Computed values

Crystal	Case	Theory	Remark	Result
an isolated pair of neutral Ne and Sc atoms	lowest electronic state found, classical scattering by the repulsive part of the potential, by centre-of-mass energy	scalar-relativistic CCSD(T)	not checked against measurements	momentum transfer cross-section σmt at a collision energy of 100 eV 2.60 Å²; momentum transfer cross-section σmt at a collision energy of 300 eV 1.38 Å²; momentum transfer cross-section σmt at a collision energy of 1000 eV 0.655 Å²; momentum transfer cross-section σmt at a collision energy of 3000 eV 0.271 Å²
pair of neutral Li and Ag atoms in vacuum	lowest electronic state found, classical scattering, repulsive part of the potential, vs. center-of-mass energy	scalar-relativistic PBE0	not checked against measurements	momentum transfer cross-section σmt at a collision energy of 100 eV 2.02 Å²; momentum transfer cross-section σmt at a collision energy of 300 eV 1.05 Å²; momentum transfer cross-section σmt at a collision energy of 1000 eV 0.456 Å²; momentum transfer cross-section σmt at a collision energy of 3000 eV 0.182 Å²
pair of neutral H and B atoms in vacuum	lowest electronic state found, classical scattering, repulsive part of the potential, vs. center-of-mass energy	scalar-relativistic Hartree-Fock	not checked against measurements	momentum transfer cross-section σmt at a collision energy of 100 eV 0.359 Å²; momentum transfer cross-section σmt at a collision energy of 300 eV 0.109 Å²; momentum transfer cross-section σmt at a collision energy of 1000 eV 0.0223 Å²
an isolated pair of neutral Mo and Os atoms	lowest electronic state found, classical scattering by the repulsive part of the potential, by centre-of-mass energy	scalar-relativistic CCSD(T)	not checked against measurements; less sure, as one determinant describes the pair poorly	momentum transfer cross-section σmt at a collision energy of 100 eV 4.73 Å²; momentum transfer cross-section σmt at a collision energy of 300 eV 3.24 Å²; momentum transfer cross-section σmt at a collision energy of 1000 eV 1.95 Å²; momentum transfer cross-section σmt at a collision energy of 3000 eV 1.09 Å²
pair of neutral Rb and Au atoms in vacuum	lowest electronic state found, classical scattering, repulsive part of the potential, vs. center-of-mass energy	scalar-relativistic PBE0	not checked against measurements	momentum transfer cross-section σmt at a collision energy of 100 eV 5.16 Å²; momentum transfer cross-section σmt at a collision energy of 300 eV 3.36 Å²; momentum transfer cross-section σmt at a collision energy of 1000 eV 1.94 Å²; momentum transfer cross-section σmt at a collision energy of 3000 eV 1.06 Å²
an isolated pair of neutral B and Na atoms	lowest electronic state found, classical scattering by the repulsive part of the potential, by centre-of-mass energy	scalar-relativistic CCSD(T)	not checked against measurements	momentum transfer cross-section σmt at a collision energy of 100 eV 1.43 Å²; momentum transfer cross-section σmt at a collision energy of 300 eV 0.722 Å²; momentum transfer cross-section σmt at a collision energy of 1000 eV 0.273 Å²; momentum transfer cross-section σmt at a collision energy of 3000 eV 0.0877 Å²
pair of neutral Sn and W atoms in vacuum	lowest electronic state found, classical scattering, repulsive part of the potential, vs. center-of-mass energy	scalar-relativistic r2SCAN	not checked against measurements	momentum transfer cross-section σmt at a collision energy of 100 eV 5.59 Å²; momentum transfer cross-section σmt at a collision energy of 300 eV 3.60 Å²; momentum transfer cross-section σmt at a collision energy of 1000 eV 2.06 Å²; momentum transfer cross-section σmt at a collision energy of 3000 eV 1.17 Å²
pair of neutral Zn and Hf atoms in vacuum	lowest electronic state found, classical scattering, repulsive part of the potential, vs. center-of-mass energy	scalar-relativistic LDA	not checked against measurements	momentum transfer cross-section σmt at a collision energy of 100 eV 4.29 Å²; momentum transfer cross-section σmt at a collision energy of 300 eV 2.75 Å²; momentum transfer cross-section σmt at a collision energy of 1000 eV 1.59 Å²; momentum transfer cross-section σmt at a collision energy of 3000 eV 0.895 Å²
pair of neutral Be and Y atoms in vacuum	lowest electronic state found, classical scattering, repulsive part of the potential, vs. center-of-mass energy	scalar-relativistic PBE0	not checked against measurements	momentum transfer cross-section σmt at a collision energy of 100 eV 2.35 Å²; momentum transfer cross-section σmt at a collision energy of 300 eV 1.22 Å²; momentum transfer cross-section σmt at a collision energy of 1000 eV 0.522 Å²; momentum transfer cross-section σmt at a collision energy of 3000 eV 0.204 Å²
an isolated pair of neutral Li and Mo atoms	lowest electronic state found, classical scattering by the repulsive part of the potential, by centre-of-mass energy	scalar-relativistic PBE0	not checked against measurements	momentum transfer cross-section σmt at a collision energy of 100 eV 1.97 Å²; momentum transfer cross-section σmt at a collision energy of 300 eV 1.02 Å²; momentum transfer cross-section σmt at a collision energy of 1000 eV 0.441 Å²; momentum transfer cross-section σmt at a collision energy of 3000 eV 0.167 Å²
pair of neutral Br and Bi atoms in vacuum	lowest electronic state found, classical scattering, repulsive part of the potential, vs. center-of-mass energy	scalar-relativistic CCSD(T)	not checked against measurements	momentum transfer cross-section σmt at a collision energy of 100 eV 5.54 Å²; momentum transfer cross-section σmt at a collision energy of 300 eV 3.51 Å²; momentum transfer cross-section σmt at a collision energy of 1000 eV 1.98 Å²; momentum transfer cross-section σmt at a collision energy of 3000 eV 1.08 Å²
pair of neutral P and Tc atoms in vacuum	lowest electronic state found, classical scattering, repulsive part of the potential, vs. center-of-mass energy	scalar-relativistic MP2	not checked against measurements	momentum transfer cross-section σmt at a collision energy of 100 eV 3.68 Å²; momentum transfer cross-section σmt at a collision energy of 300 eV 2.30 Å²; momentum transfer cross-section σmt at a collision energy of 1000 eV 1.15 Å²; momentum transfer cross-section σmt at a collision energy of 3000 eV 0.555 Å²
pair of neutral Mg and Mo atoms in vacuum	lowest electronic state found, classical scattering, repulsive part of the potential, vs. center-of-mass energy	scalar-relativistic PBE0	not checked against measurements	momentum transfer cross-section σmt at a collision energy of 100 eV 3.68 Å²; momentum transfer cross-section σmt at a collision energy of 300 eV 2.07 Å²; momentum transfer cross-section σmt at a collision energy of 1000 eV 1.00 Å²; momentum transfer cross-section σmt at a collision energy of 3000 eV 0.474 Å²
pair of neutral Ga and Ag atoms in vacuum	lowest electronic state found, classical scattering, repulsive part of the potential, vs. center-of-mass energy	scalar-relativistic ωB97M-V	not checked against measurements	momentum transfer cross-section σmt at a collision energy of 100 eV 4.41 Å²; momentum transfer cross-section σmt at a collision energy of 300 eV 2.83 Å²; momentum transfer cross-section σmt at a collision energy of 1000 eV 1.52 Å²; momentum transfer cross-section σmt at a collision energy of 3000 eV 0.813 Å²
an isolated pair of neutral Ti and Rh atoms	lowest electronic state found, classical scattering by the repulsive part of the potential, by centre-of-mass energy	scalar-relativistic CCSD(T)	not checked against measurements; less sure, as one determinant describes the pair poorly	momentum transfer cross-section σmt at a collision energy of 100 eV 3.63 Å²; momentum transfer cross-section σmt at a collision energy of 300 eV 2.37 Å²; momentum transfer cross-section σmt at a collision energy of 1000 eV 1.35 Å²; momentum transfer cross-section σmt at a collision energy of 3000 eV 0.693 Å²
pair of neutral O and In atoms in vacuum	lowest electronic state found, classical scattering, repulsive part of the potential, vs. center-of-mass energy	scalar-relativistic r2SCAN	not checked against measurements	momentum transfer cross-section σmt at a collision energy of 100 eV 2.98 Å²; momentum transfer cross-section σmt at a collision energy of 300 eV 1.75 Å²; momentum transfer cross-section σmt at a collision energy of 1000 eV 0.874 Å²; momentum transfer cross-section σmt at a collision energy of 3000 eV 0.398 Å²